Simulation summary

## IrMg5Pt4 (P4/mmm)
DFT (r2SCAN) results
reflectance (λ = 450 nm): 61 %
reflectance (λ = 550 nm): 68 %
reflectance (λ = 633 nm): 70 %
reflectance (λ = 650 nm): 70 %